First-principles data

When Nd2Cu(SO4)2(TeO3)2 (P-1) (at 300 K) is calculated with DFT-r2SCAN, the κ<sub>lat</sub> (a axis) is 3.0 W/(m·K), the phonon thermal conductivity along b is 2.0 W/(m·K) and the c-axis lattice thermal conductivity is 2.0 W/(m·K).

When CaH<sub>4</sub>C<sub>4</sub>O<sub>6</sub> (C222<sub>1</sub>, #20) (at 300 K) is calculated with DFT-r2SCAN, the κ<sub>lat</sub> (a axis) is 2.4 W/(m·K), the phonon thermal conductivity along b is 2.1 W/(m·K) and the c-axis lattice thermal conductivity is 1.8 W/(m·K).

When CuZn(OH)3Cl (P21/m) (at 300 K) is calculated with r2SCAN+rVV10, the κ<sub>lat</sub> (a axis) is 4.9 W/(m·K) and the c-axis lattice thermal conductivity is 1.9 W/(m·K).

We ran DFT-r2SCAN on RbLi2Ga2(BO3)3 (P2/c) (at 300 K) and found that its κ<sub>lat</sub> (a axis) is 2.2 W/(m·K), its phonon thermal conductivity along b is 2.5 W/(m·K) and its c-axis lattice thermal conductivity is 1.9 W/(m·K).

When A-site-ordered perovskite CaCu<sub>3</sub>Mn<sub>4</sub>O<sub>12</sub> (at 300 K) is calculated with r2SCAN+U, the lattice component of thermal conductivity (κ<sub>l</sub>) is 17 W/(m·K), the κ<sub>L</sub> at 100 nm grain size is 9.5 W/(m·K), the lattice thermal diffusivity (D<sub>lat</sub>) is 5.3 mm²/s, the four-phonon scattering as a percentage of all scattering of heat-carrying phonons is 5 and the coherences' conductivity κ<sub>C</sub> as a percentage of total lattice thermal conductivity is 4.

When moganite-type AlPO4 (P2/c) (at 600 K) is calculated with DFT-r2SCAN, the κ<sub>lat</sub> (a axis) is 3.7 W/(m·K), the phonon thermal conductivity along b is 1.8 W/(m·K) and the c-axis lattice thermal conductivity is 3.1 W/(m·K).

When CuSeO<sub>4</sub> (P-1, #2) (at 300 K) is calculated with DFT-r2SCAN, the κ<sub>lat</sub> (a axis) is 4.4 W/(m·K), the phonon thermal conductivity along b is 5.1 W/(m·K) and the c-axis lattice thermal conductivity is 2.2 W/(m·K).

When PdSO<sub>3</sub> (P2<sub>1</sub>/m, #11) (at 600 K) is calculated with r2SCAN+rVV10, the κ<sub>lat</sub> (a axis) is 1.7 W/(m·K), the phonon thermal conductivity along b is 7.4 W/(m·K) and the c-axis lattice thermal conductivity is 4.2 W/(m·K).

When CsCdP<sub>3</sub>O<sub>9</sub> (Pnma, #62) (at 300 K) is calculated with DFT-r2SCAN, the phonon thermal conductivity along b is 0.98 W/(m·K) and the c-axis lattice thermal conductivity is 0.98 W/(m·K).

We ran DFT-r2SCAN on CuInO(PO<sub>4</sub>) (Pnma, #62) (at 600 K) and found that its κ<sub>lat</sub> (a axis) is 1.9 W/(m·K), its phonon thermal conductivity along b is 3.0 W/(m·K) and its c-axis lattice thermal conductivity is 2.2 W/(m·K).

We ran r2SCAN+U on Cu6CrO8 (Pm-3) (at 300 K) and found that its lattice component of thermal conductivity (κ<sub>l</sub>) is 15 W/(m·K), its k<sub>L</sub> (no isotope scattering) is 15 W/(m·K), its κ<sub>L</sub> at 100 nm grain size is 8.7 W/(m·K), its lattice thermal diffusivity (D<sub>lat</sub>) is 4.8 mm²/s, its C<sub>V</sub> per unit volume is 3.09 MJ/(m³ K) and its heat-capacity-weighted mean anharmonic linewidth relative to frequency (%) is 2.6.

We ran DFT-r2SCAN on Ga<sub>2</sub>TiO<sub>5</sub> (C2/c, #15) (at 300 K) and found that its κ<sub>lat</sub> (a axis) is 2.5 W/(m·K), its phonon thermal conductivity along b is 2.6 W/(m·K) and its c-axis lattice thermal conductivity is 3.0 W/(m·K).

We ran r2SCAN+rVV10 on CH4LiN3 (P21/c) (at 300 K) and found that its κ<sub>lat</sub> (a axis) is 3.1 W/(m·K) and its c-axis lattice thermal conductivity is 4.7 W/(m·K).

When K<sub>2</sub>CaSi<sub>2</sub>O<sub>5</sub>(CO<sub>3</sub>) (P6<sub>3</sub>22, #182) (at 300 K) is calculated with DFT-r2SCAN, the lattice component of thermal conductivity (κ<sub>l</sub>) is 2.4 W/(m·K), the k<sub>L</sub> (no isotope scattering) is 2.4 W/(m·K), the κ<sub>L</sub> at 100 nm grain size is 2.2 W/(m·K), the lattice thermal diffusivity (D<sub>lat</sub>) is 1.2 mm²/s and the heat-capacity-weighted mean anharmonic linewidth relative to frequency (%) is 3.0.

When C4H4CdN10 (Pbcn) (at 300 K) is calculated with r2SCAN+rVV10, the κ<sub>lat</sub> (a axis) is 1.9 W/(m·K), the phonon thermal conductivity along b is 2.0 W/(m·K) and the c-axis lattice thermal conductivity is 2.7 W/(m·K).

We ran DFT-r2SCAN on Ag<sub>2</sub>Al<sub>2</sub>SnS<sub>6</sub> (C2/m, #12) (at 300 K) and found that its κ<sub>lat</sub> (a axis) is 3.0 W/(m·K), its phonon thermal conductivity along b is 3.0 W/(m·K) and its c-axis lattice thermal conductivity is 3.0 W/(m·K).